Simulation summary

formula, symmetry, case, method, remark, result
α-cristobalite SiO2(101) with 4.9 single silanols per nm², -, "band of the rock of CH3 bonded to Al (the higher in wavenumber of 2 such; 3 modes per cell) at the reacting site after the step O-SiMe3* + [AlMe2(OiPr)]2 → O-Al2Me3(OiPr)2* + SiMe4 (earlier: SiMe3(NMe2) binds at O-H and loses NMe2 as HNMe2), 1.6 nm² cell", r2SCAN+rVV10, "the product may have lower forms; less sure, as it couples to atoms that were held", share of the named motion in the band 48 %
Al(CH3CH(CH2)CH3)I2(ads) → AlI2(ads) + CH3CH(CH2)CH3(ads) on D0₂₃ ZrAl3(110) (Al-terminated), -, -, harmonic transition-state theory on optB88-vdW//rev-vdW-DF2, "the same calculation in rev-vdW-DF2 missed its lab check on barriers; no saddle, as the path falls straight to the products; a reactant or product has no intact minimum", "log10 of the backward rate constant in s⁻¹ (300 °C, per site at unit coverages) 10.9"
amorphous Si3N4 surface carrying 4.3 × 10¹⁴ NH2/cm² and 4.3 × 10¹⁴ NH/cm², -, "band of the antisymmetric N-C stretch of CH3 bonded to N (mixed with the rock of CH3 bonded to N; the lower in wavenumber of 2 such; one mode per cell) at the reacting site after the step N-H* + Hf(NMe2)4 → N-Hf(NMe2)3* + HNMe2, 1.2 nm² supercell", rev-vdW-DF2, "not checked against measurements; one small patch, and a learned potential made the glass; the product may have lower forms", "infrared intensity (per cell, field normal to the surface) 0.8 km/mol"
O vacancy with added F near the interface of SiO2 on the (001) surface of Si (model 3), -, 5.6 Å into the a-SiO2 from interface 1, r2SCAN, one site in one model; includes a wider rearrangement of the stack; not checked against measurements, binding energy (positive if bound) relative to a free F atom (charge +1 before and after) 7.25 eV
diamond cubic elemental silicon, -, "nearest-neighbor Ge_Si–Cl_i pair, spin magnetic moments of 0 and 1 μB in charge states +1 and 0, respectively", HISS, the pair isn't bound at some charges; such values missed their lab check, "relaxation energy (charge +1, from the geometry of charge 0) 0.25 eV; Huang Rhys factor (charge +1, from the geometry of charge 0) 17; effective phonon energy (charge +1, along the +1/0 configuration coordinate) 15 meV; effective phonon energy (charge 0, along the +1/0 configuration coordinate) 11 meV; emission width at 0 K (hole capture at charge 0) 0.13 eV"
bare TiN(100), -, "one impact of a neutral 5 eV O atom, incident along the normal, on a line that passes 1.08 Å from N at the top and 1.12 Å from Ti 0.2 Å below the top, slab at 0 K", r2SCAN molecular dynamics, "the total energy wasn't well conserved; one trajectory, not a mean", "kinetic energy of the atoms that stay (at the run's end, after 323 fs) 3.48 eV; gain in potential energy (at the run's end, after 323 fs) -2.29 eV; energy carried off by the damping that stands for the surrounding solid (at the run's end, after 323 fs) 3.48 eV"
shorted capacitor of polar (Pca21) Hf0.5Zr0.5O2 (001) on Ti-ended TiN(111) and under Ta(110), -, "8 cation planes thick, ordered alloy, rock-salt TiN and bcc Ta strained to fit the film, abrupt single-domain model, polarization counted from cubic fluorite, polarized toward the top interface, at the interface that the polarization points toward", r2SCAN+rVV10, not checked against measurements, areal density of contacts from the film's O to the electrode's Ta 8.8 per nm²; shortest length of contacts from the film's O to the electrode's Ta 2.02 Å; mean length of contacts from the film's O to the electrode's Ta 2.08 Å; areal density of contacts from the film's Zr to the electrode's Ta 17.7 per nm²; shortest length of contacts from the film's Zr to the electrode's Ta 2.92 Å; mean length of contacts from the film's Zr to the electrode's Ta 3.41 Å
orthorhombic perovskite lead zirconium oxide, Pbam, "Br_O, 4f site, 2 × Zr at mean 2.05 Å", HSE06, a lower state may be missing; this method missed its lab check, highest stable charge 1 e; lowest stable charge -1 e